First-principles data

When a surface Ga atom (bonded to 4 O, and to N of the adsorbate; 1.1 Å below the adsorbate-free surface's top heavy atom) beside the adsorbed product of the step O-Ga(NMe2)2* + H2O → O-Ga(NMe2)(OH)* + HNMe2 (earlier: Ga(NMe2)3 monomer binds at O-H and loses NMe2 as HNMe2) on OH-terminated amorphous InGaZnO4 (6.9 OH nm⁻²) (surface coverage 0.86 nm⁻²) is calculated with r²SCAN ΔSCF on r²SCAN+rVV10 geometries (remark: its lab check passed, but had no case like this; one small patch, and a learned potential made the glass; the surface is metastable, as it has a lower form; its calibration, in a metal, may not carry over; the product may have lower forms), the binding energy Eb of the gallium 2p3/2 level with respect to the vacuum level of the surface without adsorbates (calibrated to one measured line) is 1122.00 eV.

We ran r²SCAN ΔSCF on r²SCAN+rVV10 geometries on a surface Ga atom (bonded to 4 O; 0.7 Å below the adsorbate-free surface's top heavy atom) beside reacted H2S (split into SH (on Ga) and H (on O)) on pristine β-Ga2O3(010) (surface coverage 0.73 nm⁻²) (remark: its lab check passed, but had no case like this; the surface is metastable, as it has a lower form; its calibration, in a metal, may not carry over; other products may be lower) and found that its binding energy Eb of the gallium 2p3/2 level with respect to the vacuum level of the surface without adsorbates (calibrated to one measured line) is 1124.09 eV.

When a surface Ga atom (bonded to 3 N, and to O of the adsorbate; 0.1 Å below the adsorbate-free surface's top heavy atom; one of 2 alike) beside reacted H2O2 (split into HO2 (on Ga) and H (on N)) on bare GaN(10-10) (coverage 1.01 per nm²) is calculated with r²SCAN ΔSCF on r²SCAN+rVV10 geometries (remark: its lab check passed, but had no case like this; its calibration, in a metal, may not carry over; other products may be lower), the binding energy Eb of the gallium 2p3/2 level with respect to the vacuum level of the surface without adsorbates (calibrated to one measured line) is 1121.96 eV.

We ran HSE06 ΔSCF on r²SCAN+rVV10 geometries on a Ga atom (bonded to 3 Cl, and to O of the surface) of intact adsorbed GaCl3 on α-quartz SiO2(0001) with 9.7 geminal silanols per nm² (coverage 0.70 per nm²) (remark: its lab check passed, but had no case like this; its calibration, in a metal, may not carry over) and found that its binding energy Eb of the gallium 2p3/2 level with respect to the vacuum level of the surface without adsorbates (calibrated to one measured line) is 1124.50 eV.

When a surface Ga atom (bonded to 3 As, and to F of the adsorbate; 0.3 Å below the adsorbate-free surface's top heavy atom; one of 4 alike) beside reacted SF6 (split into F3S (with no bond to the surface) and 3 × F (on Ga)) on pristine GaAs(110) (surface coverage 0.74 nm⁻²) is calculated with r²SCAN ΔSCF on r²SCAN+rVV10 geometries (remark: its lab check passed, but had no case like this; its calibration, in a metal, may not carry over; other products may be lower), the binding energy Eb of the gallium 2p3/2 level with respect to the vacuum level of the surface without adsorbates (calibrated to one measured line) is 1122.20 eV.

When a Ga atom (bonded to 3 Br, and to O of the surface) of intact adsorbed GaBr3 on hydroxylated α-Al2O3(0001) slab carrying 15.3 bridging OH groups per square nanometer of surface (surface coverage 0.73 nm⁻²) is calculated with r²SCAN ΔSCF on r²SCAN+rVV10 geometries (remark: its lab check passed, but had no case like this; its calibration, in a metal, may not carry over), the binding energy Eb of the gallium 2p3/2 level with respect to the vacuum level of the surface without adsorbates (calibrated to one measured line) is 1123.09 eV.

When a surface Ga atom (bonded to 3 As, and to As of the adsorbate; 0.6 Å below the adsorbate-free surface's top heavy atom) beside intact adsorbed AsH3 on pristine In0.5Ga0.5As(110) (surface coverage 0.69 nm⁻²) is calculated with PBEsol ΔSCF on r²SCAN+rVV10 geometries (remark: its lab check passed, but had no case like this; the alloy is an ordered stand-in; its calibration, in a metal, may not carry over), the binding energy Eb of the gallium 2p3/2 level with respect to the vacuum level of the surface without adsorbates (calibrated to one measured line) is 1121.74 eV.